Calculated properties

According to r²SCAN, BaAuZn2Pb in I4mm has a bulk modulus of 54 GPa.
At the SevenNet-l3i5 (machine-learned potential) level, Ca2Ir4GaSi3 in P-4m2 shows a bulk modulus of 160 GPa.
At the N12 level, HfZrAg in P4/nmm shows a bulk modulus of 112 GPa.
At the r²SCAN level, TiMo15 in Pm-3m shows a bulk modulus of 264 GPa.
At the r²SCAN level, Ta5WCo4 in P4/mmm (in the Ta5WMo4 lattice) shows a bulk modulus of 138 GPa.
At the r²SCAN level, Hf2MoMn3 in R-3m (remark: doubtful) shows a bulk modulus of 150 GPa.
According to PET-OMat-S (machine-learned potential), Sn2CuIn2 in C2/m has a bulk modulus of 50 GPa.
According to r²SCAN, ordered Cd0.8Zn0.2S0.2Te0.8 in R3m has a bulk modulus of 44 GPa.
According to GGA-PBEsol, 2H delafossite AgAlO2 has a bulk modulus of 171 GPa.
At the SevenNet-l3i5 (machine-learned potential) level, Tl2LiAlH6 in Fm-3m shows a bulk modulus of 24 GPa.
According to GGA-PBEsol, VRh in Pmma has a bulk modulus of 257 GPa.
According to rVV10, CO2 in Pnma has a bulk modulus of 10 GPa. When CO2 (I, Pa-3) is measured, the bulk modulus is 6 GPa (high-pressure phase, zero-pressure value).
At the GGA-PBEsol level, FePtNi14 in Amm2 shows a bulk modulus of 231 GPa.
At the GGA-PBEsol level, Mg3PN3 in P6_3/mmc shows a bulk modulus of 101 GPa.
At the PET-MAD-S 1.6 (machine-learned potential) level, MgCd4S4Se in Imm2 shows a bulk modulus of 58 GPa.
According to GGA-PBEsol, Gd4BiSbN4 in P4/mmm (in the Gd4BiSbO4 lattice) has a bulk modulus of 54 GPa.